CoNiSi2 (P21/m) (2 + 2 superlattice) was studied in GGA-PBEsol, where its average distance between Ni and its 10 nearest neighbours equals 2.471 angstrom and its average distance between Co and its 10 nearest neighbours equals 2.469 angstrom.